Calculated properties

| Formula | Space group | Case | Theory | Remark | Result |
|---|---|---|---|---|---|
| H-passivated Ge(111) | - | neutral Se atom on Ge's site, in-plane supercell area 1.25 nm² | RPBE//r2SCAN+rVV10 | r2SCAN+rVV10 missed its lab check; includes a rearrangement of the surface | segregation energy from the eighth atomic layer to the second atomic layer (negative if favourable) -0.53 eV; segregation energy from the eighth atomic layer to the third atomic layer (negative if favourable) -0.02 eV |
| shorted metal-ferroelectric-metal structure of Pca2_1 Hf0.5Zr0.5O2(001) with W(110) as top and bottom electrodes | - | 8 cation layers thick, ordered alloy, bcc W strained to match the film, abrupt interfaces, single domain, polarization relative to cubic fluorite, 1/2 extra F per outermost cation at the top interface, P pointing toward that interface | TASK on r2SCAN+rVV10 geometries | not checked against measurements | shift of the top interface's electron barrier from the stoichiometric interface's 0.16 eV |
| solid Cd(C6H12N2)(Me)2 (C6H12N2 has SMILES C1CN2CCN1CC2) | - | molecular crystal, space group Pnma, 4 formula units per primitive cell | r2SCAN+rVV10//rev-vdW-DF2 | the same calculation in rev-vdW-DF2 missed its lab check on differences between like compounds | static sublimation energy (no vibrations) 123.1 kJ/mol; sublimation enthalpy at 298 K 117.9 kJ/mol |
| Rh(acac)(cod) adsorbed on Rh(211) precovered with 4.5 Si per nm² | - | 1.78 nm² cell, acac: acetylacetonate, cod: 1,5-cyclooctadiene | rev-vdW-DF2 | - | longest Rh-C bond length within the adsorbate 2.13 Å |
| diffusion of the pair of substitutional Zn and a vacancy on Si sites along the coincidence interface of tetragonal MoSi2(110) with Ti-terminated TiN(111) | - | 4:9 coincidence cell, rotation angle 0.1°, TiN strained by 0.9% and 0.6% | r²SCAN | this method missed its lab check; an idealized interface; may be too low, as the bulk's cell is small | segregation energy from the same defect in bulk MoSi2 (negative if bound) -1.82 eV |
| gaseous CoCp(vtms) | - | name: (cyclopentadienyl)(vinyltrimethylsilane)cobalt | PBE0-D3(BJ)//ωB97X-D3(BJ) | not checked against measurements; a ground state's spin is unsure | adiabatic ionization energy 6.46 eV |
| reaction Cu(acac)* + H* → Cu* + Hacac* on Al/Cu-terminated η2-CuAl(001) (axes b < c < a) | - | Hacac: acetylacetone (enol), acac: acetylacetonate | optB88-vdW//rev-vdW-DF2 | this method puts whole depositions too far uphill | reaction energy (each species adsorbed separately) 0.35 eV |
| a-SiO2 (4.1 F/nm²) | - | band of the Si-F stretch of F bonded to Si (4 modes per cell), 1.5 nm² per periodic cell | GGA-PBEsol | not checked against measurements; one small patch, and a learned potential made the glass | infrared intensity (per cell, field normal to the surface) 170 km/mol |
| [Ti(H2PO4)(OH)(H2O)4]⁺(aq) | - | octahedral, doublet, ligand bound by 1 phosphoryl O, protonated at phosphoryl O ×2; ligand, in any protonation state: phosphate | B3LYP-D4/C-PCM with no outer waters | - | O-H bond length of the most positive H 0.973 Å; zero-point energy 391.5 kJ/mol; coordination number of Ti 6 |
| amorphous indium gallium zinc oxide with an atomic ratio of In:Ga:Zn = 1:4:1 | - | O atom (bonded to 3 Ga; 3.33 Å from the defect) at interstitial H (charge -1; as a hydroxyl; nearest metals Zn at 2.4 Å, Ga at 2.4 Å, Ga at 2.4 Å, Ga at 2.5 Å and Ga at 2.7 Å) | r²SCAN | such values missed their lab check; a learned potential made the glass; metals trap two of the electrons, and in HSE06 such forms are almost never as stable as charge +1; includes a lasting rearrangement of the glass | quadrupole coupling C_Q of ¹⁷O 5.28 MHz; field-gradient asymmetry η 0.39 |
| amorphous indium gallium oxide with an atomic In:Ga ratio of 1:5 | - | O atom (bonded to 3 Ga; 2.88 Å from the defect) at an O vacancy (charge +2; the missing O was bonded to 3 Ga; nearest metals Ga at 1.4 Å, Ga at 2.2 Å, Ga at 2.4 Å, Ga at 3.4 Å and Ga at 3.5 Å) | r²SCAN | such values missed their lab check; a learned potential made the glass; the structure isn't a minimum in HSE06; includes a lasting rearrangement of the glass | quadrupole coupling C_Q of ¹⁷O 4.26 MHz; field-gradient asymmetry η 0.67 |
| V_O filled by two H in low-density amorphous InGaZnO4 (mass density 4.75 g/cm³) | - | per-site values, averaged | r²SCAN | a learned potential made the glass; not checked against measurements; the RPA puts such levels lower in energy | transition level below conduction band (+2/0) -0.29 eV |
| substitutional rhenium on an tantalum site in a-Ta40W35Si25 | - | mean across local environments, one per site | PBEsol on r2SCAN geometries | not checked against measurements; a learned potential made the glass; only 2 sites gave a value | substitution energy (against bulk Re and bulk Ta) 0.37 eV |
| lone O adatom on the bare (010) face of NiSi (space group No. 62 in the Pnma setting, b shortest) | - | - | r2SCAN+rVV10 | probably depends on the cell's size; the thin slab distorts; the surface is metastable, as it has a lower form | distance to the nearest Si atom (at its lowest site) 1.70 Å; height above the clean surface's outermost atom (at its lowest site) 1.04 Å; Bader charge (at its lowest site) -1.63 e; magnitude of its Hirshfeld spin moment (at its lowest site) 0.00 μB |
| gaseous TaCl5(PH3) | - | name: pentachloro(phosphine)tantalum | binary-encounter-Bethe (BEB) theory on G0W0 levels//ωB97X-D3(BJ) | not checked against measurements | total electron-impact ionization cross section at 100 eV 25.4 Å²; total electron-impact ionization cross section at 200 eV 19.4 Å²; total electron-impact ionization cross section at 500 eV 11.1 Å²; total electron-impact ionization cross section at 1000 eV 6.61 Å² |
| alpha-alumina | #167 | Ga(Al)-Zr(Al) pair, charge 0, spin 1/2, about C1 symmetry, nucleus: Al with 6 O at 1.82 to 1.98 Å, 3.64 Å from the atom with the most spin | r2SCAN on HSE06 geometries | this charge is never the stable one | quadrupole coupling eQVzz/h of ²⁷Al -3.19 MHz; net spin on the atom (in its Voronoi cell) 0.004 electrons |
| amorphous In-Ga-Zn oxide (In:Ga:Zn = 2:3:1) | - | O atom (bonded to 1 In and 2 Ga; 2.55 Å from the defect) at an O vacancy with one H 5.5 Å away (charge +1; as H on metal; the missing O was bonded to 1 In and 2 Ga; the metals nearest to the vacant site are Ga at 1.8 Å, Ga at 2.1 Å, In at 2.3 Å, Ga at 2.8 Å and Ga at 3.3 Å) | LAK on r2SCAN geometries | such values missed their lab check; a learned potential made the glass | quadrupole coupling C_Q of ¹⁷O -3.62 MHz |
| cubic zirconium nitride | - | Cu(Zr) defect | GGA-PBEsol | not checked against measurements | change in formation energy at a hydrostatic volume change of -1.5% -38 meV; change in formation energy at a hydrostatic volume change of +1.5% 28 meV; change in formation energy at -2% biaxial strain in the (001) plane -161 meV; change in formation energy at +2% biaxial strain in the (001) plane -7 meV; change in formation energy at -1% strain under uniaxial stress along [100] -29 meV; change in formation energy at +1% strain under uniaxial stress along [100] 4 meV |
| Ru | P63/mmc | dissolved Be | optB86b-vdW on r2SCAN geometries | the same calculation in r2SCAN missed its lab check on differences between solutes | equilibrium activation energy of diffusion by vacancies, from its most stable site 4.33 eV |
| Sc in place of one W atom in the top plane of the W(110) surface | - | - | RPBE on rescaled rev-vdW-DF2 geometries | the same calculation in rev-vdW-DF2 missed its lab check on pure metals | substitution energy (Sc taken from solid Sc, W returned to solid W) -0.91 eV; segregation energy (from the like site 4.4 Å deep, negative if this site is favored) -1.10 eV |
| gaseous Co(acac)3 | - | name: tris(acetylacetonato)cobalt | binary-encounter-Bethe (BEB) theory on G0W0 levels//ωB97X-D3(BJ) | not checked against measurements | electron-impact ionization rate coefficient (Maxwellian electrons, kT = 2 eV) 1.6e-15 m³/s; electron-impact ionization rate coefficient (Maxwellian electrons, kT = 3 eV) 1.1e-14 m³/s; electron-impact ionization rate coefficient (Maxwellian electrons, kT = 5 eV) 6.8e-14 m³/s; electron-impact ionization rate coefficient (Maxwellian electrons, kT = 10 eV) 3.5e-13 m³/s |
| TS of the ligand exchange HfH2F2(g) + SiH4(g) → HfH3F(g) + SiH3F(g) | - | on the S = 0 spin surface | ωB97X-D3(BJ) | - | magnitude of the imaginary frequency 200 cm-1; Hf-Si distance (additional bond between the two reactants) 2.79 Å; Hf-Si Mayer bond order (additional bond between the two reactants) 0.29; total Hirshfeld charge on the first reactant's atoms -0.06 e |
| 3C-silicon carbide | - | Co(i) defect, within the relaxation time approximation at 300 K, 1 × 10^20 defects per cm^3, each with charge +1 and 2 unpaired electrons, no scattering by free carriers | r2SCAN + T-matrix and Boltzmann transport | this method missed its lab check on dopants that give free carriers; the defect's scattering is probably a little low; leaves out scattering by the defect's spin or reorientation; may not be converged in the phonon mesh | phonon frequency (below which 50% of the heat is carried) 1.9 THz; phonon mean free path (below which 50% of the heat is carried) 2800 nm |
| aqueous W-O scission with NH3 as the etching species (WO2(OH)-OWO2OH cluster for WO3) | - | 3 additional explicit waters, etchant concentration 1 mol/L, via initial coordination of the entering group to the metal | PBE0-D3(BJ)/SMD//B3LYP-D4 | this method missed its lab check; includes the metal's uptake of water; the metal may hold too few waters; forms with a further bridge, which can be much lower, were left out | Gibbs energy of the first transition state relative to the separated reactants (W-N forms, 25 °C) -4.6 kJ/mol; Gibbs energy of the intermediate relative to the separated reactants (with the bond whole and a new group other than water on the metal, 25 °C) -42.3 kJ/mol; Gibbs energy of the second transition state relative to the separated reactants (W-O breaks, 25 °C) -7.5 kJ/mol; Gibbs energy of the product complex relative to the separated reactants (25 °C) -22.5 kJ/mol |
| β-Si3N4(0001) with 6.0 OH and 6.0 NH per nm² | - | one impact of a neutral 25 eV Ar atom, incident along the normal, aimed at a point 0.1 Å from the highest Si atom, on a line that passes 0.96 Å from O 1.2 Å above the top and 1.84 Å from H 1.1 Å above the top, slab at 0 K, at the moment of the greatest force on the projectile | RPBE on r2SCAN geometries | not checked against measurements; one trajectory, not a mean | potential energy (relative to the slab at rest and the projectile far away) 6.52 eV |
| the gas-phase ligand exchange SiHCl3 + SiF4 → SiHCl2F + SiClF3 | - | - | ωB97X-D3(BJ) | - | Si-Cl distance (reacting bond in the first reactant) 2.03 Å; Si-Cl Mayer bond order (reacting bond in the first reactant) 1.22; Hirshfeld charge on the Si in the first reactant 0.35 e; Si-F distance (reacting bond in the second reactant) 1.57 Å; Si-F Mayer bond order (reacting bond in the second reactant) 1.20; Hirshfeld charge on the Si in the second reactant 0.69 e |
| gaseous ZnMe(NEt2) | - | name: (diethylamido)(methyl)zinc | binary-encounter-Bethe (BEB) theory on G0W0 levels//ωB97X-D3(BJ) | not checked against measurements | electron energy at the peak of the ionization cross section 78 eV |
| initially bare NbN(100), after adsorbing 15.5 H per nm² | - | reaction 1/2 H2(g) → H(surface), 0.78 nm² cell | RPBE//r2SCAN+rVV10 | not checked against measurements; a rebuilt layer, which a real surface needn't reach | mean reaction energy (from zero up to this coverage) -0.02 eV; mean reaction energy (from 10.3 per nm² up to this coverage) -0.11 eV |
| diamond cubic silicon | #227 | Au(Si)-Se(Si) pair, charge 0, spin 1/2, about Cs symmetry, nucleus: Si with 3 Si at 2.32 to 2.33 Å and 1 Au at 2.35 Å, 2.35 Å from the atom with the most spin | PBEsol on HSE06 geometries | not a gapped ground state in this method; sensitive to the k-mesh; the isotropic part lacks core polarization | isotropic ²⁹Si hyperfine coupling a 8.67 MHz; axial ²⁹Si hyperfine coupling b (A∥ = a + 2b) -0.32 MHz |
| amorphous indium gallium zinc oxide with an atomic ratio of In:Ga:Zn = 2:1:2 | - | O atom (neighbours Ga at 1.84 Å (which has 4 O), Zn at 2.01 Å (4 O), Zn at 2.07 Å (4 O), In at 2.21 Å (6 O)), pristine, quenched model 6 | r2SCAN ΔSCF | not checked against measurements; a learned potential made the glass | core-level O 1s binding-energy shift (relative to its element's mean in the defect-free film) 0.54 eV |
| amorphous gallium zinc oxide with an atomic Ga:Zn ratio of 1:1 | - | Ga atom (bonded to 4 O at 1.83 to 1.86 Å) (the lower in coupling of 2 such), pristine, quenched model 6 | HSE06 on r2SCAN geometries | such values missed their lab check; a learned potential made the glass | quadrupole coupling C_Q of ⁷¹Ga -9.1 MHz |
| MoH2Cp adsorbed on Si-terminated Mo5Si3(110) | - | - | rev-vdW-DF2 | - | Mo-C bond length within the adsorbate 2.33 Å |